DFT results

L12 LuAl$_{3}$ by HSE06+SOC -> n$_{i}$(300 K) 5.8e+21 cm^-3, n$_{i}$(600 K) 5.8e+21 cm^-3, n$_{i}$(900 K) 5.8e+21 cm^-3